Computed values

Crystal, Symmetry, Case, Functional, Remark, Result
Al₃Pd₂IrY₃, "P6̄2m, hexagonal", "(101̄0) surface, 6.0 Å thick film", r²SCAN, -, density of states within about 0.2 eV of the Fermi level 0.535 states/eV per atom
SnLaO, "P4/nmm, tetragonal", "(100) surface, 6.1 Å thick film", HSEsol, -, density of states within about 0.2 eV of the Fermi level 0.130 states/eV per atom
In₃NiRh₂Mg₃, "P6̄2m, hexagonal", "(101̄0) surface, 13.1 Å thick film", HSE06, doubtful, density of states within about 0.2 eV of the Fermi level 0.367 states/eV per atom
Mg2Ir3Zn3, Amm2, -, r2SCAN+SOC, -, density of states within about 0.2 eV of the Fermi level 0.468 states/eV per atom
CuPdBr₆, "C2/m, monoclinic", -, rVV10, -, density of states within about 0.2 eV of the Fermi level 0.402 states/eV per atom; spin polarisation near the Fermi level -6.77 %; shear modulus (Hill average) 9.07 GPa; Young's modulus (Hill average) 23.32 GPa; largest spin moment on one atom 0.213 μB; Poisson's ratio (Hill average) 0.286
Y₂PTe, "R3̄m, rhombohedral", "(112̄0) surface, 8.1 Å thick film", r2SCAN+SOC, -, density of states within about 0.2 eV of the Fermi level 0.480 states/eV per atom
Al₃Cr₂, "P4₁32, cubic", "(001) surface, 8.1 Å thick film", PBEsol, doubtful, density of states within about 0.2 eV of the Fermi level 0.769 states/eV per atom; largest spin moment on one atom 1.885 μB
TaNb2Mo3, Cmm2, "(100) surface, 9.6 Å film", r²SCAN, -, density of states within about 0.2 eV of the Fermi level 1.024 states/eV per atom